a single Pd adatom on bare β-Si3N4(0001) | r2SCAN+rVV10 (remark: this method missed its lab check on barriers; the surface is metastable, as it has a lower form) | adatom migration barrier for hopping in the most favorable direction: 2.177 eV
amorphous SiO2 between Ru(0001) electrodes with 1.1 more O per nm², Nb on Si's site (2.5 Å into the amorphous SiO2 from the electrode's outer plane; nearest its centre are Nb at 0.0 Å, O at 1.8 Å and O at 1.9 Å) in a stack | PBEsol on r2SCAN geometries (remark: atoms' shifts narrowly missed their lab check; one small model of the interface) | defect-induced Ru 3d BE shift in the initial-state approximation (one atom, 4.1 Å from the defect center): 0.05 eV | defect-induced O 1s BE shift in the initial-state approximation (one atom, 4.2 Å from the defect center): 0.05 eV | defect-induced O 1s BE shift in the initial-state approximation (one atom, 4.3 Å from the defect center): 0.12 eV | defect-induced Ru 3d BE shift in the initial-state approximation (one atom, 4.3 Å from the defect center): -0.04 eV
2H-tungsten diselenide in P63/mmc, no. 194, substitutional titanium on the tungsten site (TiW), spin-polarized, total moment 1 μB at charge state -1 and 0 μB at charge state -2 | HISS (remark: an unsure charge correction; such values missed their lab check) | Franck–Condon energy E_FC in final charge state -1, from the ground-state geometry of initial charge state -2: 0.06 eV | Huang–Rhys S of the final charge state -1 after a vertical transition at the geometry of charge state -2: 3.7 | effective phonon energy ħΩ in charge state -1, along the -1/-2 configuration coordinate: 17 meV | Franck–Condon energy E_FC in final charge state -2, from the ground-state geometry of initial charge state -1: 0.08 eV | Huang–Rhys S of the final charge state -2 after a vertical transition at the geometry of charge state -1: 4.4 | effective phonon energy ħΩ in charge state -2, along the -1/-2 configuration coordinate: 18 meV
reaction NiCp(NO)* → Ni(Cp)* + NO* on Ni/Si-terminated NiSi(111) precovered with 2.6 Si per nm², simulation cell of 1.16 nm² in the surface plane | rev-vdW-DF2 (remark: this method missed its lab check on clean surfaces' barriers; an adsorbed state may be short-lived) | activation energy from the adsorbed reactant: 0.24 eV
SiO2/Si0.5Ge0.5(001) strained to Si, Si dangling bond (backed by two Si and one Ge, a model of the Pb1 centre) near the interface, 1.0 Å into the Si0.5Ge0.5 from interface 1, total charge 0, reaction: Si• + HF → Si-F + H | LC-ωPBE (remark: one path at one site in one model; the released atom ends up bonded, not free; not checked against measurements) | reaction energy: 0.33 eV
amorphous In-Zn oxide (In:Zn = 1:2), O atom (bonded to 2 In and 2 Zn; to 2 In and 3 Zn without the defect; 2.65 Å from the defect) at an O vacancy (charge +2; the missing O was bonded to 1 In and 3 Zn; nearest metals Zn at 2.0 Å, Zn at 2.1 Å, Zn at 2.5 Å, In at 2.8 Å and In at 2.9 Å) | DFT-r2SCAN (remark: such values missed their lab check; a learned potential made the glass; includes a lasting rearrangement of the glass) | ¹⁷O C_Q: 2.78 MHz | EFG tensor asymmetry: 0.44
titanium disilicide (TiSi2) in Cmcm, no. 63, vacancy-mediated scandium diffusion, replacing titanium, paired with a titanium vacancy, with a < c < b | PBEsol on r2SCAN geometries (remark: the same calculation in r2SCAN missed its lab check; an upper bound) | activation energy of diffusion at a fixed vacancy concentration: 5.02 eV
AlI3 adsorbed on Al-terminated θ-CuAl2(001) precovered with 2.2 Me-amd per nm², 1.83 nm² cell, Me-amd: N,N'-dimethylacetamidinate | optB88-vdW//rev-vdW-DF2 (remark: the same calculation in rev-vdW-DF2 missed its lab check on clean surfaces; the layer rearranges into a higher form than its reference, and a lower one may exist; the layer has a lower arrangement that the search missed) | surface binding energy of the adsorbate, E_b (negative if bound): -2.78 eV
tantalum hemicarbide (Ta2C) in P-3m1, no. 164, substitutional germanium on the carbon site (GeC) | PBEsol on r2SCAN geometries (remark: not checked against measurements) | defect formation energy of dissolved Ge, carbon chemical potential from diamond, Ge from its bulk: 4.87 eV
bare (111)-oriented copper surface, Cl atom (bonded to Ge, and to Cu of the surface; one of 2 alike) of intact adsorbed GeCl2, surface concentration Γ = 1.14 nm⁻² | r2SCAN ΔSCF on r2SCAN+rVV10 geometries (remark: not checked against measurements; at best metastable, as a reacted form is lower) | Cl 2p3/2 binding energy shift relative to Cl bonded to Ge in gas-phase GeCl2 (work function of the adsorbate-free surface added): -2.42 eV | Cl 2p3/2 BE shift, initial-state part (adsorbate-free surface WF added, reference: Cl bonded to Ge in gas-phase GeCl2): 0.50 eV | electronic relaxation part of the work-function-corrected chlorine 2p3/2 XPS shift vs. Cl attached to Ge in GeCl2 vapour (Φ of the adsorbate-free surface added): -2.92 eV
gas-phase abstraction Ti(CH3CH(CH3)O)4 + OH → Ti(CH3CH(CH3)O)3(CH3C(CH3)O) + H2O | ωB97M-V//ωB97X-D3(BJ) (remark: this method missed its lab check on transition metals' reaction enthalpies) | 298 K reaction enthalpy: -114.0 kJ/mol | Δ_rG(100 °C, 1 bar): -120.0 kJ/mol | Δ_rG(200 °C, 1 bar): -122.0 kJ/mol | Δ_rG(300 °C, 1 bar): -124.1 kJ/mol | Δ_rG(400 °C, 1 bar): -126.3 kJ/mol
Al/Al(111), single adatom at an A-type step with alternating Al and Sb edge atoms | transition-state theory on RPBE with r2SCAN+rVV10's prefactor (remark: the same calculation in r2SCAN+rVV10 missed its lab check on barriers; the adatom is metastable, as it's lower once it enters or rearranges the surface; the added element's arrangement is assumed; the prefactor is assumed, and may be tenfold off; only a scale, as the barrier is under 3 kT) | step-edge exchange rate per path for adatom descent at 25 °C: 2e+12 s⁻¹ | step-edge exchange rate per path for adatom descent at 100 °C: 2.3e+12 s⁻¹ | step-edge exchange rate per path for adatom descent at 250 °C: 2.6e+12 s⁻¹ | step-edge exchange rate per path for adatom descent at 400 °C: 2.8e+12 s⁻¹
low-density amorphous InGaZnO4 (5.24 g/cm³), O atom (of a hydroxyl; neighbours Zn at 2.11 Å (which has 4 O), In at 2.28 Å (6 O), In at 2.37 Å (6 O); H at 0.975 Å; 0.97 Å from the defect) at interstitial H (charge +1; as a hydroxyl; nearest metals Zn at 2.5 Å, Zn at 2.5 Å, In at 2.8 Å, In at 2.8 Å and Ga at 2.9 Å), spectral broadening 1 eV, measured ZnO peak used as the energy calibration standard | LAK with a full core hole on r2SCAN geometries (remark: not checked against measurements; a learned potential made the glass; includes a lasting rearrangement of the glass) | O K-edge absorption cross section at the 1st of 2 peaks: 1.33 Mb | O K-edge absorption cross section at the 2nd of 2 peaks: 0.88 Mb
bare rutile TiO2(110), surface Ti atom (bonded to 5 O, and to Cl of the adsorbate; 0.9 Å below the adsorbate-free surface's top heavy atom) beside reacted MoO2Cl2 (split into ClMoO2 (on O and Ti) and Cl (on Ti)), coverage 0.87 per nm² | r2SCAN on r2SCAN+rVV10 geometries (remark: other products may be lower; less sure, as electrons probably drifted into a level that the hole pulls down) | Bader charge on Ti in the core-hole state, including the charge of the hole: 2.05 e
pre-reaction complex of the gas-phase ligand exchange Nb(CH3O)5 + AlCl3 → Nb(CH3O)4Cl + Al(CH3O)Cl2, S = 0 | ωB97M-V//ωB97X-D3(BJ) (remark: not checked against measurements) | ΔH(298 K) relative to separated reactants: -184.8 kJ/mol
WSi2 in I4/mmm, Re on Si's site, rich limits set by the pure elements or spontaneous vacancies, ignoring other compounds | RPBE on r2SCAN geometries (remark: not checked against measurements; may not be converged with the cell's size) | Re impurity formation energy in the W-rich limit, referenced to bulk Re: 3.32 eV | Re impurity formation energy in the Si-rich limit, referenced to bulk Re: 3.77 eV
reaction PtCl2(CO)2* → PtCl2(CO)* + CO* on Si-terminated PtSi(011) (axes b < a < c) precovered with 5.7 I per nm², simulation cell of 1.58 nm² in the surface plane | rev-vdW-DF2 (remark: this method missed its lab check on clean surfaces' barriers; the surface itself rearranges; it may split as it lands; the layer rearranges into a higher form than its reference, and a lower one may exist; getting through the layer probably has a higher barrier; only an estimate, as no saddle converged) | activation energy from the adsorbed reactant: 1.36 eV
reaction Ru(dmpd)2* → Ru(CH3C(CH)CHC(CH2)CH3)(dmpd)* + H* on Ru(10-15) precovered with 1.2 dmpd per nm², 1.69 nm² cell, dmpd: 2,4-dimethylpentadienyl | harmonic transition-state theory on r2SCAN+rVV10//rev-vdW-DF2 (remark: the same calculation in rev-vdW-DF2 missed its lab check on clean surfaces' barriers; may be too fast, as any rise to the separated fragments isn't counted) | log10 of the reactive sticking probability at 300 °C, assuming no blocking by the layer: 0.0
an extra Ar atom in amorphous WSi2, in one cell, at the most stable site, with nearby atoms Si 2.71, Si 2.84, Si 2.91, Si 2.97, Si 3.05, Si 3.07, Si 3.14, Si 3.21, Si 3.21, Si 3.25, Si 3.31, W 3.38, W 3.44, W 3.45, W 3.49, W 3.60, W 3.70, W 3.94 Å away, without zero-point energy | PBEsol on rescaled r2SCAN geometries (remark: not checked against measurements; a site's energy may be too low, if the glass itself settled; a most stable site has a host atom moved to another place, and a lower one may have been missed; a learned potential made the glass) | lowest solution energy per atom vs. Ar gas: 4.03 eV
α-cristobalite-phase SiO2(101) with 4.9 surface Si-H species per nm², C atom (in C5H9O2; bonded to H and 2 C) of reacted acetylacetone (enol) (turned into C5H9O2 (with H from the slab, on Si)), surface concentration Γ = 0.61 nm⁻² | r2SCAN+rVV10 (remark: other products may be lower) | r(C-H): 1.08 Å | minimum C–C bond length: 1.34 Å | longest C–C bond: 1.50 Å | perpendicular height above the outermost heavy atom of the adsorbate-free substrate: 3.1 Å
interstitial B at the coincidence interface of tetragonal MoSi2(110) with O-terminated α-quartz SiO2(0001), A = 1.59 nm² per solute, coincidence lattice of 9:7 surface meshes, azimuthal rotation 19°, SiO2 strained by 4.4% and 4% | DFT-r2SCAN (remark: this method missed its lab check; an idealized interface, with no sites tried inside the SiO2; the partner has distorted; the conductor would break within itself first; the fracture surfaces are metastable; the bare oxygen-rich face may have a lower form) | ΔW_sep per solute atom (Rice-Wang), solute on the MoSi2 fracture surface, negative for embrittlement: -0.32 eV | ΔW_sep/A, solute on the MoSi2 fracture surface: -0.03 J/m^2
surface decomposition of CH3NH2* to CH3NH* + H* on the Si termination of Mo5Si3(110) | optB88-vdW//rev-vdW-DF2 (remark: the same calculation in rev-vdW-DF2 missed its lab check) | activation energy from the adsorbed reactant: 0.84 eV | saddle-point energy with respect to the gaseous reactant: -0.27 eV
A-type lanthana, aluminum–hafnium defect pair (AlLa–HfLa), charge state +1 | DFT-r2SCAN | Bader charge of one O atom 0.9 Å from the defect center: -1.49 e | Bader charge of one O atom 2.2 Å from the defect center: -1.51 e | O Bader charge (mean of 2 atoms, 2.6 Å from defect centre): -1.38 e | O Bader charge (mean of 2 atoms, 2.9 Å from defect centre): -1.52 e | O Bader charge (mean of 2 atoms, 3.0 Å from defect centre): -1.42 e | La Bader charge (mean of 2 atoms, 3.1 Å from defect centre): 2.09 e
free-standing Hf0.5Zr0.5O2 slab (parent phase: polar orthorhombic Pca21, orientation: (001), cation layers: 6), polar axis c, Hf and Zr in alternate planes, 1×2 cell, with 2 × (OH⁻ added on the positive face and H⁺ added on the negative face), doped with 1 Y for Hf and 1 interstitial H per 53 Å² cell, dopants in the middle layers | PBEsol on r2SCAN+rVV10 geometries (remark: not checked against measurements) | solution energy, taking up bixbyite Y2O3 and H2O and giving off monoclinic HfO2: -0.120 eV per Y
single Cl atom inserted into amorphous W2N, in one cell, at the highest saddle of the easiest endless path, with nearby atoms W 2.40, W 2.47, W 2.49, N 2.57, W 2.57, N 2.62, N 2.66, W 2.71, W 2.95 Å away, without zero-point energy | DFT-r2SCAN (remark: not checked against measurements; the glass itself settled at a saddle, which makes this unsure; a most stable site has a host atom moved to another place, and a lower one may have been missed; for H in metallic glasses such barriers are mostly above the measured ones; a learned potential made the glass) | diffusivity activation energy (E_a): 3.65 eV
tetragonal (P42/nmc) ZrO2 with La on 12.5% of the cation sites and Mo on 6.25% of the cation sites, stress-free, one quasi-random Zr26La4Mo2O64 cell | HSE06 on r2SCAN+rVV10 geometries (remark: not checked against measurements; the tetragonal cell is distorted, and is tetragonal only on average) | E_HOMO − E_HOMO(polar Pca2_1 phase), anion-aligned: -0.02 eV | CBM relative to the polar Pca21 phase's CBM, anion-aligned: 0.33 eV
bare (111)-oriented platinum surface, F atom (bonded to Pt of the surface; F-surface Pt 1.95 Å) of reacted ClF3 (split into ClF (on Pt) and 2 × F (on Pt)), surface concentration Γ = 0.94 nm⁻² | RPBE ΔSCF on r2SCAN+rVV10 geometries (remark: not checked against measurements; other products may be lower) | ΔE_B(F 1s) + Φ(adsorbate-free surface), relative to the average over 3 F bonded to Cl in gaseous ClF3: -6.01 eV
O vacancy near the interface of a-Al2O3 on ML WSe2, 4.9 Å from interface 2 in a-Al2O3, coordinated by 3 Al | HSE06+D3(BJ) (remark: one site in one model; not converged with the cell's size; a lower structure may be missing; this method missed its lab check; includes rebonding) | mass-weighted displacement ΔQ between charge states +2 and 0: 15.3 amu^½ Å
saddle point for the gas-phase SiI3OCH3 + HI → SiI4 + CH3OH protonolysis reaction, on the S = 0 spin surface | ωB97X-D3(BJ) | absolute frequency of the imaginary mode: 107 cm^-1 | Hirshfeld fragment charge (first reactant): 0.19 e
Au in Fm-3m, free-standing 1.19 nm thick (111) film, 5 atomic layers, with 6.8 O atoms/nm² adsorbed in an ordered layer on the top face | RPBE on rescaled r2SCAN geometries (remark: this method missed its lab check on elements' work functions; partly reconstructed from the ideal cut) | WF (avg. of top and bottom faces): 5.47 eV
Ca-Ti co-doped wurtzite GaN with 8.33% Ca and 8.33% Ti on the cation sites, (0001) thin film, -2% epitaxial strain, one Ga40Ca4Ti4N48 SQS supercell, lowest unconstrained path found for ferroelectric switching of 48 f.u. | r2SCAN+rVV10 | V/N_cation at the transition state: 23.40 Å3 | c/a ratio at the transition state: 1.690 | calculated energy band gap (at the transition state): 2.00 eV
in-plane migration of the substitutional Cu plus Ni-site vacancy pair along the Σ3 (111)[1-10] symmetric tilt boundary of NiAl with the CsCl structure | DFT-r2SCAN (remark: not checked against measurements; a lower path may exist) | migration activation energy E_a,m parallel to [1-10]: 2.59 eV | migration activation energy E_a,m parallel to [11-2]: 2.59 eV | excess migration barrier over bulk for the easiest direction: -0.23 eV | migration barrier in the easiest direction minus the bulk's, plus the segregation energy: -0.65 eV